Within rev-vdW-DF2, Ta(NH₃)I₃/ε-TaN(10-11) (N-terminated surface) (remark: some starts fell apart, so it may be short-lived) is found to have a shortest adsorbate-to-substrate Ta–N bond distance of 2.02 Å, a minimum Ta-Ta bond length between adsorbate and surface of 2.62 Å, a shortest adsorbate-to-substrate I–Ta bond distance of 2.87 Å, a longest Ta–I bond in the adsorbed species of 3.22 Å, an adsorbate Ta–N bond length of 2.29 Å and a longest N–H bond in the adsorbed species of 1.04 Å.